Simulation summary

At the a search for surface states (r2SCAN) level, Ge2SeTe (space group R-3m) shows a calculated reach of empty surface states into the gap of 0.08 eV, a calculated reach of filled surface states into the gap of 0.00 eV and a calculated part of the gap that surface states fill of 0.08 eV.
According to a search for surface states (r2SCAN), spinel MgO4Rh2 (space group Fd-3m) has a calculated reach of empty surface states into the gap of 0.74 eV, a calculated reach of filled surface states into the gap of 0.08 eV and a calculated part of the gap that surface states fill of 0.81 eV.
At the a search for surface states (r2SCAN+rVV10) level, chalcopyrite copper gallium telluride (remark: may differ on a face or cut of like energy) shows a calculated reach of empty surface states into the gap of 0.00 eV, a calculated reach of filled surface states into the gap of 0.00 eV and a calculated part of the gap that surface states fill of 0.00 eV.
At the a search for surface states (r2SCAN) level, GaAlP2 (space group P-4m2) (remark: may differ on a face or cut of like energy) shows a calculated reach of empty surface states into the gap of 0.46 eV, a calculated reach of filled surface states into the gap of 0.00 eV and a calculated part of the gap that surface states fill of 0.46 eV.
According to a search for surface states (r2SCAN+rVV10), HgS4Zn3 (space group P-43m) has a calculated reach of empty surface states into the gap of 0.00 eV, a calculated reach of filled surface states into the gap of 0.11 eV and a calculated part of the gap that surface states fill of 0.11 eV.
At the a search for surface states (r2SCAN) level, Bi2O6Sr (space group P-31m) (remark: may differ on a face or cut of like energy) shows a calculated reach of empty surface states into the gap of 0.00 eV, a calculated reach of filled surface states into the gap of 0.14 eV and a calculated part of the gap that surface states fill of 0.14 eV.
At the a search for surface states (r2SCAN+rVV10) level, AgCuIn2Se2Te2 (space group C2) (remark: may differ on a face or cut of like energy) shows a calculated reach of empty surface states into the gap of 0.00 eV, a calculated reach of filled surface states into the gap of 0.00 eV and a calculated part of the gap that surface states fill of 0.00 eV.
At the a search for surface states (r2SCAN+rVV10) level, CuZn2GaS4 (space group I-42m) (remark: may differ on a face or cut of like energy) shows a calculated reach of empty surface states into the gap of 0.00 eV, a calculated reach of filled surface states into the gap of 0.02 eV and a calculated part of the gap that surface states fill of 0.02 eV.